[PBEsol] NaLiNb2O6 (space group R3): computed Eg = 3.16 eV